Simulation summary

## 4H-SiC in P6₃mc, vacancy–Ge complex (V_Si–Ge_Si), at two h-type Si lattice sites, spin moment 3 μB in the -1 charge state and 2 μB in the -2 charge state, the -2 state being metastable rather than the lowest-energy form
r2SCAN + one-dimensional multiphonon theory with HSE06 coupling results
remark: the spin is unsure; the pair isn't bound at some charges; from an extrapolated curve; such values missed their lab check badly, and real capture can be far faster
direct NMP electron capture cross section, 300 K, charge state -1: 3.9e-18 cm²

## HfZrO4 in Pc, Zn on Hf's site, net spin 1 μB at charge -1 and 0 μB at charge -2
HSE06 + one-dimensional multiphonon theory results
remark: one charge is never the lowest (negative U); the carrier changes its orbital on the way; the host also self-traps holes; from an extrapolated curve; near or past the s-wave limit, so it only shows fast capture; such values missed their lab check badly, and real capture can be far faster
direct non-radiative multiphonon capture cross-section for holes at 300 K, defect initially in charge state -2: 7.5e-13 cm²
direct non-radiative multiphonon capture cross-section for holes at 150 K, defect initially in charge state -2: 1.7e-12 cm²
direct non-radiative multiphonon capture cross-section for holes at 450 K, defect initially in charge state -2: 4.5e-13 cm²
C_p (300 K, direct multiphonon capture, defect charge q = -2 before capture): 5.6e-06 cm³/s
apparent activation energy E_σ for hole capture at charge -2, from the cross-section near 300 K: -0.03 eV

## corundum (Al₂O₃), As substitutional on O (As_O), total spin moment of 0 μB in the +1 charge state and 1 μB in the 0 charge state
DD-r2SCAN + one-dimensional multiphonon theory with HSE06 coupling results
remark: a lower electronic state was found; one vibration describes it poorly; other routes probably dominate; depends on where the coupling is taken; such values missed their lab check badly, and real capture can be far faster
direct NMP electron capture cross section, 300 K, charge state +1: 6e-24 cm²

## wurtzite ZnO, Cr substitutional on Zn (Cr_Zn), total spin moment of 2 μB in the +2 charge state and 3 μB in the +1 charge state
HISS + one-dimensional multiphonon theory with HSE06 coupling results
remark: from an extrapolated curve; other routes probably dominate; such values missed their lab check badly, and real capture can be far faster
direct NMP electron capture cross section, 300 K, charge state +2: 1.9e-16 cm²

## α-quartz SiO₂, vacancy–Mg complex (V_O–Mg_Si), total spin moment of 1 μB in the +1 charge state and 0 μB in the 0 charge state
HISS + one-dimensional multiphonon theory with HSE06 coupling results
remark: the carrier changes its orbital on the way; from an extrapolated curve; such values missed their lab check badly, and real capture can be far faster
direct non-radiative multiphonon capture cross-section for holes at 300 K, defect initially in charge state 0: 3.4e-17 cm²

## wurtzite AlN in P6₃mc, H–Ti complex (Hᵢ–Ti_Al), total magnetic moment 0 μB for q = +2 and 1 μB for q = +1, metastable configuration at q = +2
HSE06 + one-dimensional multiphonon theory results
remark: one charge is never the lowest (negative U); the pair isn't bound at some charges; such values missed their lab check badly, and real capture can be far faster
direct non-radiative multiphonon capture cross-section for holes at 300 K, defect initially in charge state +1: 4.1e-24 cm²
direct non-radiative multiphonon capture cross-section for holes at 450 K, defect initially in charge state +1: 3.7e-23 cm²
C_p (300 K, direct multiphonon capture, defect charge q = +1 before capture): 3.8e-17 cm³/s
apparent activation energy E_σ for hole capture at charge +1, from the cross-section near 300 K: 0.13 eV

## ferroelectric orthorhombic HfO₂, Sr substitutional on Hf (Sr_Hf), total spin moment of 1 μB in the -1 charge state and 0 μB in the -2 charge state
DD-r2SCAN + one-dimensional multiphonon theory with HSE06 coupling results
remark: one charge is never the lowest (negative U); from an extrapolated curve; near or past the s-wave limit, so it only shows fast capture; such values missed their lab check badly, and real capture can be far faster
direct non-radiative multiphonon capture cross-section for holes at 300 K, defect initially in charge state -2: 1.5e-13 cm²

## wurtzite GaN in P63mc, Be on Ga's site next to Zn on Ga's site, net spin 1 μB at charge +1 and 0 μB at charge 0
r2SCAN + one-dimensional multiphonon theory with HSE06 coupling results
remark: one charge is never the lowest (negative U); other routes probably dominate; such values missed their lab check badly, and real capture can be far faster
direct NMP electron capture cross section, 300 K, charge state +1: 9.4e-19 cm²

## ZnTe in F4̄3m, Sn substitutional on Zn (Sn_Zn), total spin moment of 0 μB in the +2 charge state and 1 μB in the +1 charge state
HSE06 + one-dimensional multiphonon theory results
remark: other routes probably dominate; depends on where the coupling is taken; such values missed their lab check badly, and real capture can be far faster
direct non-radiative multiphonon capture cross-section for holes at 300 K, defect initially in charge state +1: 2.5e-21 cm²
direct non-radiative multiphonon capture cross-section for holes at 150 K, defect initially in charge state +1: 2.5e-23 cm²
direct non-radiative multiphonon capture cross-section for holes at 450 K, defect initially in charge state +1: 2e-20 cm²
C_p (300 K, direct multiphonon capture, defect charge q = +1 before capture): 3.4e-14 cm³/s
apparent activation energy E_σ for hole capture at charge +1, from the cross-section near 300 K: 0.15 eV

## β-Ga2O3 in C2/m, C on O's site next to interstitial H, on the O site with 3 Ga neighbours at a mean 1.91 Å, net spin 1 μB at charge +2 and 0 μB at charge +1, in a metastable form at charge +1
DD-r2SCAN + one-dimensional multiphonon theory with HSE06 coupling results
remark: it has rearranged away from the named sites; one charge is never the lowest (negative U); the host also self-traps holes; the repulsion is overstated; depends on where the coupling is taken; such values missed their lab check badly, and real capture can be far faster
direct non-radiative multiphonon capture cross-section for holes at 300 K, defect initially in charge state +1: 2.2e-22 cm²

## B1 MgO, Pt substitutional on Mg (Pt_Mg), total spin moment of 1 μB in the -1 charge state and 0 μB in the -2 charge state
HISS + one-dimensional multiphonon theory with HSE06 coupling results
remark: the carrier changes its orbital on the way; one vibration describes it poorly; such values missed their lab check badly, and real capture can be far faster
direct NMP electron capture cross section, 300 K, charge state -1: 7.7e-22 cm²

## zinc-blende CdTe in F4̄3m, As substitutional on Te (As_Te), total spin moment of 1 μB in the 0 charge state and 0 μB in the -1 charge state
HISS + one-dimensional multiphonon theory with HSE06 coupling results
remark: one charge is never the lowest (negative U); from an extrapolated curve; near or past the s-wave limit, so it only shows fast capture; such values missed their lab check badly, and real capture can be far faster
direct non-radiative multiphonon capture cross-section for holes at 300 K, defect initially in charge state -1: 1.8e-12 cm²